DFT results

* AuPd₂InSn₂ (space group P3̄m1): r2SCAN meta-GGA formation energy from the elements -0.25 eV per atom
* Ag₂WSe₄ (space group I4̄2m), free-standing 2D crystal, 1 ML: rVV10 formation energy from the elements -0.03 eV per atom
* ScAl₃Se₄Te₂ (space group C2): r2SCAN meta-GGA formation energy from the elements -0.92 eV per atom
* Zr₅RhZn₄ (space group P4/mmm): r2SCAN+SOC (remark: doubtful: it includes the strain energy of another functional's geometry) formation energy from the elements -0.42 eV per atom
* Mg₆SeS₂Te₃ (space group P31m): GGA-PBEsol formation energy from the elements -1.04 eV per atom
* Hf₃Ti₂W (space group Cmmm): PET-MAD-S 1.6 (machine-learned potential) formation energy from the elements 0.11 eV per atom
* Zn₂Sn₂BiAsSb₂ (space group P1): HSE06 hybrid DFT (remark: doubtful: it includes the strain energy of another functional's geometry) formation energy from the elements -0.10 eV per atom
* LaGa4Al (space group Cmcm): SevenNet-0 (machine-learned potential) formation energy from the elements -0.41 eV per atom
* CaLaAgTe3 (space group P21/m): PBEsol+D3(BJ) (remark: doubtful: it includes the strain energy of another functional's geometry) formation energy from the elements -1.21 eV per atom
* WMo₄S₄Se₆ (space group Cm), free-standing 2D crystal, 1 ML: rVV10 formation energy from the elements -0.63 eV per atom
* HfPt₂S₃Se₃ (space group Cm), free-standing 2D crystal, 1 ML: r2SCAN+D3(BJ) formation energy from the elements -0.74 eV per atom
* Nb₃CrAl₂C₂ (space group P3m1): GGA-PBEsol formation energy from the elements -0.46 eV per atom
* CuGa4 (space group P3121): HSE06 hybrid DFT (remark: doubtful: it includes the strain energy of another functional's geometry) formation energy from the elements 0.00 eV per atom
* Ca₂MgAu (space group P4/mmm): r2SCAN+SOC formation energy from the elements -0.46 eV per atom
* CoCr₂Te₄ (space group C2/m): HSE06 hybrid DFT (remark: doubtful: it includes the strain energy of another functional's geometry) formation energy from the elements -0.47 eV per atom
* Al₆PAs₃Sb₂ (space group Pm): HSE06 hybrid DFT (remark: doubtful: it includes the strain energy of another functional's geometry) formation energy from the elements -0.49 eV per atom